DFT results

tetragonal CoRuNiAl (#123), 2 + 2 superlattice
functional: PBEsol
density: 8.662 g/cm³
mean distance to the nearest neighbour: 2.469 Å
lattice constant a: 4.078 Å
lattice constant c: 11.33 Å
mean distance from Ru to its 8 nearest neighbours: 2.534 Å
mean distance from Co to its 8 nearest neighbours: 2.433 Å

cubic perovskite lead metastannate (#221)
functional: PBEsol
density: 9.173 g/cm³
mean distance to the nearest neighbour: 2.206 Å
lattice constant a: 4.075 Å
mean distance from Pb to its 12 nearest neighbours: 2.882 Å
experimental value: PbSnO3 (phase not stated): density = 8.1 g/cm³

rhombohedral Cr3Mo3Si2 (#148), 2 + 2 superlattice
functional: r²SCAN
density: 7.988 g/cm³
mean distance to the nearest neighbour: 2.363 Å
lattice constant a: 6.660 Å
lattice constant c: 16.24 Å
mean distance from Cr to its 14 nearest neighbours: 2.715 Å
mean distance from Mo to its 14 nearest neighbours: 2.751 Å

monoclinic AuIn2Sn2Sb (#10), 1 + 1 superlattice
functional: r²SCAN
density: 7.836 g/cm³
mean distance to the nearest neighbour: 2.926 Å
lattice constant a: 7.966 Å
lattice constant b: 4.513 Å
lattice constant c: 9.606 Å
β of the conventional cell: 105.3 °

alpha-cristobalite germanium oxide
functional: HSE06
density: 3.705 g/cm³
mean distance to the nearest neighbour: 1.735 Å
lattice constant a: 5.094 Å
lattice constant c: 7.226 Å
mean distance from Ge to its 4 nearest neighbours: 1.737 Å
experimental value: a = 4.99, c = 7.06 Å (α-cristobalite type); GeO2 (α, tetragonal, P42/mnm): density = 6.239 g/cm³ (293 K)

tetragonal NdReGe (#129)
functional: PBEsol
density: 11.07 g/cm³
mean distance to the nearest neighbour: 2.718 Å
lattice constant a: 4.079 Å
lattice constant c: 7.265 Å
mean distance from Re to its 4 nearest neighbours: 2.578 Å

cubic Pd6SnPb (#225), 1 + 1 superlattice
functional: r²SCAN
density: 12.18 g/cm³
mean distance to the nearest neighbour: 2.854 Å
lattice constant a: 8.073 Å
mean distance from Sn to its 12 nearest neighbours: 2.854 Å
mean distance from Pb to its 12 nearest neighbours: 2.854 Å

CrFeNi8 (P4/m), 1 + 1 superlattice
functional: r²SCAN
density: 8.774 g/cm³
mean distance to the nearest neighbour: 2.458 Å
lattice constant a: 5.558 Å
lattice constant c: 3.537 Å
mean distance from Cr to its 12 nearest neighbours: 2.509 Å
mean distance from Fe to its 12 nearest neighbours: 2.485 Å

monoclinic Ni4In3Sn3 (#13), 2 + 2 superlattice
functional: r²SCAN
density: 8.662 g/cm³
mean distance to the nearest neighbour: 2.621 Å
lattice constant a: 5.271 Å
lattice constant b: 8.867 Å
lattice constant c: 7.674 Å
β of the conventional cell: 90.21 °

tetragonal Ta2Rh2CuAu (#99), 1 + 1 superlattice
functional: r²SCAN
density: 14.78 g/cm³
mean distance to the nearest neighbour: 2.673 Å
lattice constant a: 3.322 Å
lattice constant c: 8.431 Å
mean distance from Au to its 10 nearest neighbours: 2.835 Å
mean distance from Cu to its 10 nearest neighbours: 2.703 Å

ZrTiPt2Si4 (Amm2), 1 + 1 superlattice
functional: r²SCAN
density: 8.351 g/cm³
mean distance to the nearest neighbour: 2.451 Å
lattice constant a: 3.861 Å
lattice constant b: 3.679 Å
lattice constant c: 17.96 Å
mean distance from Zr to its 10 nearest neighbours: 2.910 Å

tetragonal TaTiCo6 (#107), 1 + 1 superlattice
functional: PBEsol
density: 10.51 g/cm³
mean distance to the nearest neighbour: 2.510 Å
lattice constant a: 3.583 Å
lattice constant c: 14.34 Å
mean distance from Ta to its 12 nearest neighbours: 2.548 Å
mean distance from Ti to its 12 nearest neighbours: 2.520 Å

orthorhombic Sr4CdInSi2 (#25), 2 + 2 superlattice
functional: r²SCAN
density: 4.113 g/cm³
mean distance to the nearest neighbour: 3.064 Å
lattice constant a: 4.490 Å
lattice constant b: 4.763 Å
lattice constant c: 23.93 Å
mean distance from In to its 2 nearest neighbours: 2.773 Å

L11 PtAg (R-3m)
functional: r²SCAN
density: 15.65 g/cm³
mean distance to the nearest neighbour: 2.792 Å
lattice constant a: 2.792 Å
lattice constant c: 14.28 Å
mean distance from Pt to its 12 nearest neighbours: 2.833 Å

tetragonal InSn (#129), 4 + 4 superlattice
functional: PBEsol
density: 7.453 g/cm³
mean distance to the nearest neighbour: 3.233 Å
lattice constant a: 3.849 Å
lattice constant c: 14.05 Å
mean distance from Sn to its 10 nearest neighbours: 3.285 Å
mean distance from In to its 10 nearest neighbours: 3.302 Å

rhombohedral Nb3Ti2Mo2 (#166)
functional: r²SCAN
density: 7.961 g/cm³
mean distance to the nearest neighbour: 2.656 Å
lattice constant a: 4.607 Å
lattice constant c: 19.29 Å
mean distance from Ti to its 14 nearest neighbours: 2.986 Å

orthorhombic Ta5VPdAu (#25), 1 + 1 superlattice
functional: r²SCAN
density: 15.35 g/cm³
mean distance to the nearest neighbour: 2.625 Å
lattice constant a: 5.162 Å
lattice constant b: 5.173 Å
lattice constant c: 5.101 Å
mean distance from Au to its 12 nearest neighbours: 2.880 Å

hexagonal ordered FrZn0.5Cd0.5As (#187), 1 + 1 superlattice
functional: r²SCAN
density: 6.244 g/cm³
mean distance to the nearest neighbour: 3.019 Å
lattice constant a: 4.442 Å
lattice constant c: 12.04 Å
mean distance from Zn to its 3 nearest neighbours: 2.564 Å
mean distance from Cd to its 3 nearest neighbours: 2.564 Å

tetragonal Ga2BiSb (#115), 3 + 3 superlattice
functional: r²SCAN
density: 6.414 g/cm³
mean distance to the nearest neighbour: 2.699 Å
lattice constant a: 4.419 Å
lattice constant c: 18.70 Å
mean distance from Sb to its 4 nearest neighbours: 2.676 Å
mean distance from Bi to its 4 nearest neighbours: 2.732 Å

orthorhombic V4MnCrAl2 (#47), 2 + 2 superlattice
functional: r²SCAN
density: 5.910 g/cm³
mean distance to the nearest neighbour: 2.380 Å
lattice constant a: 4.647 Å
lattice constant b: 4.656 Å
lattice constant c: 9.470 Å
mean distance from Mn to its 14 nearest neighbours: 2.711 Å

PbTlSeBr (R3m)
functional: r2SCAN+rVV10
density: 7.310 g/cm³
mean distance to the nearest neighbour: 3.096 Å
lattice constant a: 4.341 Å
lattice constant c: 23.82 Å
mean distance from Pb to its 6 nearest neighbours: 3.099 Å

rhombohedral CsNiS2 (#166)
functional: r²SCAN
density: 4.845 g/cm³
mean distance to the nearest neighbour: 2.646 Å
lattice constant a: 3.647 Å
lattice constant c: 22.82 Å
mean distance from Ni to its 6 nearest neighbours: 2.399 Å

TiMoS2TeSe (P3m1), 2 + 2 superlattice
functional: r2SCAN+rVV10
density: 5.427 g/cm³
mean distance to the nearest neighbour: 2.497 Å
lattice constant a: 3.372 Å
lattice constant c: 25.76 Å
mean distance from Se to its 3 nearest neighbours: 2.557 Å
mean distance from Te to its 3 nearest neighbours: 2.748 Å

1T-VSeS, 1 + 1 superlattice
functional: rev-vdW-DF2
density: 4.953 g/cm³
mean distance to the nearest neighbour: 2.388 Å
lattice constant a: 3.247 Å
lattice constant c: 5.948 Å
mean distance from Se to its 3 nearest neighbours: 2.487 Å
mean distance from S to its 3 nearest neighbours: 2.339 Å